Simulation summary

With PET-OMat-S+D3(BJ) (machine-learned potential), we obtain for Sn2TeSe6 (C2/m) (remark: without LO-TO splitting) a highest Γ-point phonon frequency of 240 cm⁻¹.
With DFT-PBEsol, we obtain for the KCaBiI6(11-20) surface (#149) (3.9 Å thick) a VBM depth below vacuum of 6.08 eV.
Calculations on the neutral copper interstitial in RaCoO6At (#149) (relative to the pure elements, supercell of 27 atoms) with DFT-PBEsol yield a formation energy of 2.10 eV.
With DFT-HSE06, we obtain for Zr substituting for Ti in L12 TiPt3 (Pm-3m) (1 in 8) an average DOS within approximately ±0.4 eV of the Fermi level of 0.301 states/eV per atom.
Calculations on ordered Mg0.25Cd0.75Te0.75Se0.25 (#160) with DFT-PBEsol yield a B0 of 42 GPa.
With DFT-r2SCAN, we obtain for bromine on the selenium site (site 1 of 4) in Sc2GeSe4 (#160) (1/16 substitution) a theoretical width of the largest electronic gap close to EF of 0.450 eV and a theoretical E_LUMO − E_HOMO of 0.000 eV.
Calculations on Cd4PbSn3S8 (#25) with DFT-r2SCAN yield an energy of mixing ΔE_mix (reference states: Pb5Sn3S8 and Cd5Sn3S8, both in space group Pmm2) of 5.115 meV atom⁻¹.
Calculations on strontium on the calcium site in CaNi2P2O8 (#148) (1/4 substitution) with DFT-r2SCAN yield a substitutional energy of -0.68 eV.